HSE06 predicts that AgMnO2 (space group C2/m) (+2% biaxial strain in the (100) plane) (remark: not the ground state; without LO-TO splitting) has a highest optical phonon frequency at Γ of 655 cm⁻¹.
PBEsol gives InAl3N3As (space group R3m, #160) (under biaxial strain of +1.5% in the (0001) plane) a calculated energy gap of 0.00 eV.
r2SCAN+D3(BJ) predicts that Tl2Ga2Se3Te (space group R3m, #160) (under biaxial strain of +0.8% in the (0001) plane) has an average volume per atom of 29.3 Å³ per atom.
PET-MAD-S 1.6 (machine-learned potential) gives NbV2C2 (space group R-3m) (remark: without LO-TO splitting) a highest optical phonon frequency at Γ of 618 cm⁻¹.
LDA predicts that TiCu3 (space group Fm-3m, #225) has a DOS near E_F (about ±0.2 eV) of 0.765 states/eV per atom and a Fermi-surface average of v_F of 3.290 10⁵ m/s.
PET-OMAD-S (machine-learned potential) gives InGa2Al2Sb5 (space group Imm2) a θ_D from the mean sound velocity of 236.4 K.
LDA gives ZrAg5O3 (space group P31m, #157) an average volume per atom of 14.2 Å³ per atom.
PBEsol predicts that MgAuAs (space group P63mc, #186) has a softest optical mode frequency at q = 0 (negative if unstable) of 47.05 cm⁻¹.
PET-OMat-S (machine-learned potential) predicts that Ga4Al2PSb5 (space group P3m1, #156) has an average volume per atom of 28.4 Å³ per atom.
EV93 predicts that Y3Sc2Ga2N7 (space group R-3m, #166) has a hole conductivity effective mass (directional harmonic mean) of 0.618 m_0.
r2SCAN+rVV10 gives HgBr2 (mercuric bromide) (space group P3m1, #156) (remark: without LO-TO splitting) a highest optical phonon frequency at Γ of 151 cm⁻¹.
PBEsol gives Mg2AlNbO6 (space group Fm-3m, #225) a calculated energy gap of 1.68 eV.
HSE06 predicts that K2WO2F4 (space group C2/m) has a calculated energy gap of 4.16 eV.
LAK gives KNaSn2Br6 (space group R3, #146) a hole conductivity effective mass (directional harmonic mean) of 0.629 m_0.
PBEsol gives NbWMoO9 (space group P3m1, #156) a magnetization M of 0.01 Bohr magnetons per atom.
HSEsol predicts that CdSnS2 (space group P4/mmm) has a DOS near E_F (about ±0.2 eV) of 0.139 states/eV per atom.